We ran TASK on silicon substituted for carbon near the interface of SiO2 with the (11-20) face of 4H-SiC (4H-SiC region, 2.0 Å from interface no. 2, 4 Si in the site's first coordination shell) (remark: one site in one model; a metastable level in HSE06; includes a wider rearrangement of the stack; not converged with the cell's size; its depth differs with its charge; the same calculation in HSE06 missed its lab check) and found that its defect level (+2/+1) above E_V of 4H-SiC is 0.71 eV.